Simulation summary

We ran HSE06 on Mg_Si in beta-SiC (3C polytype, charge -1, spin 1/2, about C3v symmetry, nucleus: Si with 4 C at 1.88 to 1.89 Å, 4.59 Å from the atom with the most spin, mean of 3 alike) (remark: the isotropic part lacks core polarization) and found that its eigenvalue of A(²⁹Si) closest to zero is -0.85 MHz, its ²⁹Si hyperfine parameter A_2 (principal values ordered by magnitude) is -1.12 MHz and its ²⁹Si A-tensor eigenvalue of greatest magnitude is -4.90 MHz.